Computed values

At the r²SCAN level, N on Si's site with added H near the interface of nitrided SiO2 on 4H-SiC(11-20) (2.3 Å into the 4H-SiC from interface 1) (remark: one site in one model; the passivant doesn't stay bonded at the defect; this method missed its lab check) shows a relaxed C-H bond length, charge 0 of 1.062 Å, a harmonic C-H bond-stretching frequency, q = 0 of 3274 cm⁻¹, an anharmonic C-H stretch wavenumber, charge state 0 of 3107 cm⁻¹, a harmonic C–deuterium stretch wavenumber, q = 0 of 2404 cm⁻¹ and an anharmonic fundamental C–²H stretch wavenumber, charge state 0 of 2314 cm⁻¹.

At the r²SCAN level, a C dangling bond (backed by three C) with added H near the interface of SiO2 on diamond(111) (0.9 Å into the diamond from interface 1) (remark: one site in one model; this method missed its lab check) shows a relaxed C-H bond length, charge 0 of 1.085 Å, a harmonic C-H bond-stretching frequency, q = 0 of 3145 cm⁻¹, an anharmonic C-H stretch wavenumber, charge state 0 of 3031 cm⁻¹, a harmonic C–deuterium stretch wavenumber, q = 0 of 2309 cm⁻¹ and an anharmonic fundamental C–²H stretch wavenumber, charge state 0 of 2247 cm⁻¹.